First-principles data

| Formula | Space group | Theory | D(E) averaged from about 0.4 eV below to about 0.4 eV above EF [states/eV per atom] |
|---|---|---|---|
| As₂P₃SbSc₆ | P-1, no. 2 | TM | 0.172 |